MACE-MPA-0 (machine-learned potential) predicts that SnGeSi2S8 (Pmmm) has a lowest optical-branch frequency at the BZ center (negative for an imaginary mode) of -208.0 cm^-1.
PET-OMat-S (machine-learned potential) gives L10 NiFe a lowest optical-branch frequency at the BZ center (negative for an imaginary mode) of 203.7 cm^-1.
revTPSS predicts that L10 PtPd (#123) ((001) in-plane biaxial strain of -1.5%) has a lowest optical-branch frequency at the BZ center (negative for an imaginary mode) of 151.4 cm^-1.
PBEsol predicts that ordered In0.5Al0.5P0.5As0.5 (#160) (same cell size and shape as InGaPAs) has a lowest optical-branch frequency at the BZ center (negative for an imaginary mode) of 66.25 cm^-1.
r2SCAN+rVV10 predicts that SbVC2 (#160) has a lowest optical-branch frequency at the BZ center (negative for an imaginary mode) of 103.2 cm^-1.
PET-MAD-S 1.6 (machine-learned potential) predicts that Nb3Mo3C2N4 (#164) has a lowest optical-branch frequency at the BZ center (negative for an imaginary mode) of 89.50 cm^-1.
PET-OMat-S (machine-learned potential) gives WMoO6 (P4mm) (-2.4% biaxial strain in the (001) plane, other dimensions held) a lowest optical-branch frequency at the BZ center (negative for an imaginary mode) of -137.9 cm^-1.
r2SCAN gives lanthanum yttriate (#164) a lowest optical-branch frequency at the BZ center (negative for an imaginary mode) of 70.56 cm^-1, a one-third of the trace of the high-frequency dielectric tensor of 4.325, a mean long-wavelength refractive index of 2.080 and a birefringence (ne − no) of -0.028.
PET-OMat-S (machine-learned potential) gives the Sr-Cd-Ag compound SrCd2Ag (#123) a lowest optical-branch frequency at the BZ center (negative for an imaginary mode) of 64.49 cm^-1.
SevenNet-l3i5 (machine-learned potential) gives ordered Ta0.5Nb0.5P (#44) ((001) in-plane biaxial strain of +1.6%) a lowest optical-branch frequency at the BZ center (negative for an imaginary mode) of 126.9 cm^-1.
PET-OMAD-S (machine-learned potential) predicts that HfWSiC (Pmmm) has a lowest optical-branch frequency at the BZ center (negative for an imaginary mode) of -276.0 cm^-1.
LDA predicts that ordered Ba0.5Sr0.5HfO3 (#225) has a lowest optical-branch frequency at the BZ center (negative for an imaginary mode) of -140.5 cm^-1.
rigid-ion Morse (force field) predicts that ZrGeSiO6 (#3) has a lowest optical-branch frequency at the BZ center (negative for an imaginary mode) of -38.95 cm^-1.
SevenNet-l3i5 (machine-learned potential) predicts that the Ag-Zn compound Ag3Zn (#221) has a lowest optical-branch frequency at the BZ center (negative for an imaginary mode) of 78.77 cm^-1.
SevenNet-0+D3(BJ) (machine-learned potential) predicts that Sn2GeSe6 (P-31m) (at 4.5 GPa) has a lowest optical-branch frequency at the BZ center (negative for an imaginary mode) of 32.90 cm^-1.
BLYP gives ilmenite-type magnesium metasilicate a lowest optical-branch frequency at the BZ center (negative for an imaginary mode) of 260.0 cm^-1.
optB88-vdW predicts that the niobium tin sulfide NbSnS4 (#164) has a lowest optical-branch frequency at the BZ center (negative for an imaginary mode) of 32.21 cm^-1.
SevenNet-0 (machine-learned potential) gives the lanthanum manganese titanium oxide La2MnTi3O10 (#119) a lowest optical-branch frequency at the BZ center (negative for an imaginary mode) of 48.65 cm^-1.
CHGNet 0.3.0+D3(BJ) (machine-learned potential) gives InGaP2 (P3m1) (+4.5% shear strain between [11-20] and [1-100]) a lowest optical-branch frequency at the BZ center (negative for an imaginary mode) of 19.91 cm^-1.
PET-OMat-S (machine-learned potential) predicts that Sc2AlN3 (C2/m) has a lowest optical-branch frequency at the BZ center (negative for an imaginary mode) of 163.1 cm^-1.
MACE-MPA-0 (machine-learned potential) predicts that Si4C3Ge (#215) has a lowest optical-branch frequency at the BZ center (negative for an imaginary mode) of 181.1 cm^-1.
PET-OMat-S (machine-learned potential) gives Pb3Zn2S3Se2 (R3m) a lowest optical-branch frequency at the BZ center (negative for an imaginary mode) of -37.17 cm^-1.
r2SCAN+rVV10 gives SnPtS2Se2 (#10) a lowest optical-branch frequency at the BZ center (negative for an imaginary mode) of 96.71 cm^-1.
PW91 gives an isolated sheet of AlHO2 (remark: doubtful) a lowest optical-branch frequency at the BZ center (negative for an imaginary mode) of 106.8 cm^-1.